Calculated properties

Within DFT (r2SCAN), Zn4MgSc (space group F-43m, No. 216) is found to have a Vzz at the Sc nucleus of 0.00 ×10²¹ V/m², a Vzz at the Mg nucleus of 0.00 ×10²¹ V/m², a Vzz at the Zn nucleus of 0.42 ×10²¹ V/m², an asymmetry parameter of the electric field gradient at Zn of 0.00, an absolute value of the nuclear quadrupole coupling constant of zinc of 1.25 MHz and a highest-frequency Zn NQR line of 0.374 MHz.

InPbNaCl4 (space group P21/m, No. 11) was studied in r2SCAN+rVV10, where its Vzz at the Na nucleus equals -0.92 ×10²¹ V/m², its asymmetry parameter of the electric field gradient at Na equals 0.31, its absolute value of the nuclear quadrupole coupling constant of sodium equals 2.32 MHz, its highest-frequency Na NQR line equals 1.18 MHz, its Vzz at the Pb nucleus equals -7.76 ×10²¹ V/m² and its asymmetry parameter of the electric field gradient at Pb equals 0.83.

FeRb2I4 (space group P21, No. 4) was studied in r2SCAN+U+rVV10, where its Vzz at the Fe nucleus equals 19.1 ×10²¹ V/m² and its asymmetry parameter of the electric field gradient at Fe equals 0.05.

Within r2SCAN+rVV10, tin(II) sulfide (space group P4/nmm, No. 129) is found to have a Vzz at the Sn nucleus of -19.6 ×10²¹ V/m², an asymmetry parameter of the electric field gradient at Sn of 0.00, a Vzz at the S nucleus of 0.65 ×10²¹ V/m², an asymmetry parameter of the electric field gradient at S of 0.00, an absolute value of the nuclear quadrupole coupling constant of sulfur of 1.09 MHz and a highest-frequency S NQR line of 0.545 MHz.

Within DFT (r2SCAN), Sr2RhPt3Zn4 (space group P-4m2) is found to have a Vzz at the Sr nucleus of 0.19 ×10²¹ V/m², an asymmetry parameter of the electric field gradient at Sr of 0.19, an absolute value of the nuclear quadrupole coupling constant of strontium of 1.44 MHz, a highest-frequency Sr NQR line of 0.239 MHz, a Vzz at the Rh nucleus of 6.07 ×10²¹ V/m² and an asymmetry parameter of the electric field gradient at Rh of 0.00.

NiRh6Pt5 (space group Immm) was studied in DFT (r2SCAN), where its Vzz at the Ni nucleus equals -2.79 ×10²¹ V/m², its asymmetry parameter of the electric field gradient at Ni equals 0.13, its absolute value of the nuclear quadrupole coupling constant of nickel equals 10.9 MHz and its highest-frequency Ni NQR line equals 5.49 MHz.

Fr5NbS4Cl2 (space group Amm2) was studied in r2SCAN+rVV10, where its Vzz at the Nb nucleus equals 1.15 ×10²¹ V/m², its asymmetry parameter of the electric field gradient at Nb equals 0.07, its absolute value of the nuclear quadrupole coupling constant of niobium equals 8.87 MHz, its highest-frequency Nb NQR line equals 1.48 MHz, its Vzz at the Cl nucleus equals -1.28 ×10²¹ V/m² and its asymmetry parameter of the electric field gradient at Cl equals 0.10.

Within DFT (r2SCAN), CsCm(SeO4)2 (space group P-3, No. 147) is found to have a Vzz at the Cs nucleus of 6.05 ×10²¹ V/m², an asymmetry parameter of the electric field gradient at Cs of 0.00, an absolute value of the nuclear quadrupole coupling constant of cesium of 0.502 MHz, a highest-frequency Cs NQR line of 0.108 MHz, a Vzz at the Se nucleus of -6.17 ×10²¹ V/m² and an asymmetry parameter of the electric field gradient at Se of 0.00.

potassium iron(III) pyrophosphate (space group P21/c, No. 14) was studied in r2SCAN+U, where its Vzz at the K nucleus equals -1.29 ×10²¹ V/m², its asymmetry parameter of the electric field gradient at K equals 0.33, its absolute value of the nuclear quadrupole coupling constant of potassium equals 1.88 MHz, its highest-frequency K NQR line equals 0.957 MHz, its Vzz at the Fe nucleus equals 1.52 ×10²¹ V/m² and its asymmetry parameter of the electric field gradient at Fe equals 0.33.

Pd4MgSb (space group C2/m, No. 12) was studied in DFT (r2SCAN), where its Vzz at the Mg nucleus equals 0.95 ×10²¹ V/m², its asymmetry parameter of the electric field gradient at Mg equals 0.53, its absolute value of the nuclear quadrupole coupling constant of magnesium equals 4.55 MHz, its highest-frequency Mg NQR line equals 1.30 MHz, its Vzz at the Sb nucleus equals -4.00 ×10²¹ V/m² and its asymmetry parameter of the electric field gradient at Sb equals 0.19.

C12H16Br2N2Na2O7S2 (space group C2, No. 5) was studied in r2SCAN+rVV10, where its Vzz at the Na nucleus equals -0.69 ×10²¹ V/m², its asymmetry parameter of the electric field gradient at Na equals 0.67, its absolute value of the nuclear quadrupole coupling constant of sodium equals 1.74 MHz, its highest-frequency Na NQR line equals 0.934 MHz, its Vzz at the N nucleus equals 12.0 ×10²¹ V/m² and its asymmetry parameter of the electric field gradient at N equals 0.95.

SrRaF4 (space group I41/amd, No. 141) was studied in DFT (r2SCAN), where its Vzz at the Ra nucleus equals 11.5 ×10²¹ V/m², its asymmetry parameter of the electric field gradient at Ra equals 0.00, its Vzz at the Sr nucleus equals -1.08 ×10²¹ V/m², its asymmetry parameter of the electric field gradient at Sr equals 0.00, its absolute value of the nuclear quadrupole coupling constant of strontium equals 7.93 MHz and its highest-frequency Sr NQR line equals 1.32 MHz.

Within DFT (r2SCAN), AlYb2Si2 (space group P4/mbm, No. 127) is found to have a Vzz at the Al nucleus of -1.14 ×10²¹ V/m², an asymmetry parameter of the electric field gradient at Al of 0.00, an absolute value of the nuclear quadrupole coupling constant of aluminum of 4.06 MHz, a highest-frequency Al NQR line of 1.22 MHz, a Vzz at the Si nucleus of -3.95 ×10²¹ V/m² and an asymmetry parameter of the electric field gradient at Si of 0.07.

GaAgCa4 (space group P4/mmm, No. 123) was studied in DFT (r2SCAN), where its Vzz at the Ag nucleus equals -1.72 ×10²¹ V/m², its asymmetry parameter of the electric field gradient at Ag equals 0.00, its Vzz at the Ga nucleus equals -3.57 ×10²¹ V/m², its asymmetry parameter of the electric field gradient at Ga equals 0.00, its absolute value of the nuclear quadrupole coupling constant of gallium equals 14.8 MHz and its highest-frequency Ga NQR line equals 7.38 MHz.

Within DFT (r2SCAN), LaIr6Ge3Si (space group P-6m2) is found to have a Vzz at the La nucleus of -6.64 ×10²¹ V/m², an asymmetry parameter of the electric field gradient at La of 0.00, an absolute value of the nuclear quadrupole coupling constant of lanthanum of 33.1 MHz, a highest-frequency La NQR line of 7.09 MHz, a Vzz at the Ge nucleus of 6.68 ×10²¹ V/m² and an asymmetry parameter of the electric field gradient at Ge of 0.62.

GaCuY2Ge2 (space group Pmm2, No. 25) was studied in DFT (r2SCAN), where its Vzz at the Cu nucleus equals 2.20 ×10²¹ V/m², its asymmetry parameter of the electric field gradient at Cu equals 0.77, its absolute value of the nuclear quadrupole coupling constant of copper equals 11.7 MHz, its highest-frequency Cu NQR line equals 6.42 MHz, its Vzz at the Ga nucleus equals 2.08 ×10²¹ V/m² and its asymmetry parameter of the electric field gradient at Ga equals 0.30.